Simulation summary

According to r²SCAN, Zr3Fe2 in P4/mmm has a resistivity times mean free path along worst axis of 72.7 ×10⁻¹⁶ Ω m².
At the r²SCAN level, Sn₄AlPt₂ in R3̄m shows a resistivity times mean free path along worst axis of 31.2 ×10⁻¹⁶ Ω m².
According to r²SCAN, AgCu₇ in P4/mmm has a resistivity times mean free path along worst axis of 7.88 ×10⁻¹⁶ Ω m².
According to r²SCAN, Ga₂ZnCu₅ in I4/mmm has a resistivity times mean free path along worst axis of 8.84 ×10⁻¹⁶ Ω m².
According to r²SCAN, Zn₂Ni₃Y in Cmmm has a resistivity times mean free path along worst axis of 14.8 ×10⁻¹⁶ Ω m².
At the r²SCAN level, Mg₂BaGe₂ in I4/mmm shows a resistivity times mean free path along worst axis of 65.1 ×10⁻¹⁶ Ω m².
At the r²SCAN level, Sn₂Ni₂Y in P4/nmm shows a resistivity times mean free path along worst axis of 16.5 ×10⁻¹⁶ Ω m².
According to r²SCAN, CuPd₃Sr₂Si₄ in P4̄m2 has a resistivity times mean free path along worst axis of 27.6 ×10⁻¹⁶ Ω m².
According to r²SCAN, In₄Pt₄La in P6₃/mmc has a resistivity times mean free path along worst axis of 36.6 ×10⁻¹⁶ Ω m².
At the r²SCAN level, MgYLa₂ in P4mm shows a resistivity times mean free path along worst axis of 68.8 ×10⁻¹⁶ Ω m².
At the r²SCAN level, GaFe₆Ge in P4/mmm shows a resistivity times mean free path along worst axis of 13.6 ×10⁻¹⁶ Ω m² and a spin polarisation of current of 62 %.
According to r²SCAN, GaRh₂Sc₆ in Immm has a resistivity times mean free path along worst axis of 41.4 ×10⁻¹⁶ Ω m².
According to r²SCAN, RhPtZn in Pm has a resistivity times mean free path along worst axis of 11.8 ×10⁻¹⁶ Ω m².
At the r²SCAN level, Cr₂Nb in P6₃/mmc shows a resistivity times mean free path along worst axis of 19.3 ×10⁻¹⁶ Ω m².
At the r²SCAN level, Tl2Mn2TiS6 in C2/m shows a resistivity times mean free path along worst axis of 69.3 ×10⁻¹⁶ Ω m² and a spin polarisation of current of 100 %.
At the r²SCAN level, RhNi₂Se₂ in P1̄ shows a resistivity times mean free path along worst axis of 23.8 ×10⁻¹⁶ Ω m².